formula	case	functional	remark	result
(101) face of alpha-cristobalite SiO2 carrying 4.9 hydroxyls per square nanometre as single silanols	Si atom (in Cl4Si2; bonded to Cl and Si, and to O of the surface) of the adsorbed product of the step O-Si(SiCl3)Cl2* + H → O-Si(SiCl3)Cl* + HCl (earlier: Si2Cl6 binds at O-H and loses Cl as HCl; SiCl3 = trichlorosilyl), coverage 0.61 per nm²	r2SCAN ΔSCF on r2SCAN+rVV10 geometries	its lab check passed, but had no case like this; the product may have lower forms	core-level Si 2p3/2 binding energy (from the vacuum level of the adsorbate-free surface, calibrated to one measured line) 107.75 eV; core-level Si 2p3/2 binding-energy shift (relative to the substrate's own line) -0.89 eV; initial-state part of the Si 2p3/2 shift (relative to the substrate's own line) -0.15 eV; final-state (screening) part of the Si 2p3/2 shift (relative to the substrate's own line) -0.74 eV
bare (0001) face of beta-Si3N4	surface Si atom (bonded to 3 N, and to O of the adsorbate; 0.2 Å below the adsorbate-free surface's top heavy atom) beside intact adsorbed acetic acid, coverage 0.67 per nm²	r2SCAN ΔSCF on r2SCAN+rVV10 geometries	its lab check passed, but had no case like this; the surface is metastable, as it has a lower form; at best metastable, as a reacted form is lower	core-level Si 2p3/2 binding energy (from the vacuum level of the adsorbate-free surface, calibrated to one measured line) 106.58 eV; core-level Si 2p3/2 binding-energy shift (relative to the substrate's own line) -0.23 eV; initial-state part of the Si 2p3/2 shift (relative to the substrate's own line) -0.42 eV; final-state (screening) part of the Si 2p3/2 shift (relative to the substrate's own line) 0.19 eV
Si(100)-p(2×2) (clean, buckled dimers)	surface Si atom (bonded to 3 Si, and to C of the adsorbate; 0.5 Å below the adsorbate-free surface's top heavy atom) beside reacted CF3COOH (split into C2F3O2 (on Si) and H (on Si)), coverage 0.85 per nm²	HSE06 ΔSCF on r2SCAN+rVV10 geometries	other products may be lower	core-level Si 2p3/2 binding energy (from the vacuum level of the adsorbate-free surface, calibrated to one measured line) 104.24 eV; core-level Si 2p3/2 binding-energy shift (relative to the substrate's own line) -0.05 eV
clean CoSi2(111) with the surface stacking sequence Si/Co/Si	surface Si atom (bonded to 3 Co and 2 Si, and to C of the adsorbate; level with the adsorbate-free surface's top heavy atom; one of 2 alike) beside reacted hexafluorobutadiene (split into C4F5 (on Co and Si) and F (on Si)), coverage 0.91 per nm²	RPBE ΔSCF on r2SCAN+rVV10 geometries	its lab check passed, but had no case like this; other products may be lower	core-level Si 2p3/2 binding energy (from the Fermi level, calibrated to one measured line) 99.10 eV; core-level Si 2p3/2 binding-energy shift (relative to the substrate's own line) -0.40 eV
bare (010) surface of NiSi (space group Pnma, b < a and b < c)	surface Si atom (bonded to 4 Ni and Si, and to N of the adsorbate; 0.2 Å above the adsorbate-free surface's top heavy atom) beside intact adsorbed SiMe3(NMe2), coverage 0.89 per nm²	PBEsol ΔSCF on r2SCAN+rVV10 geometries	its lab check passed, but had no case like this; the thin slab distorts; the surface is metastable, as it has a lower form	core-level Si 2p3/2 binding energy (from the Fermi level, calibrated to one measured line) 100.06 eV; core-level Si 2p3/2 binding-energy shift (relative to the substrate's own line) 0.29 eV